r²SCAN gives calcium hydroxychloride (P6₃mc) a hole eff. mass (ab plane) of 3.1 m_0 and an effective mass of holes in the c direction of 3.1 m_0.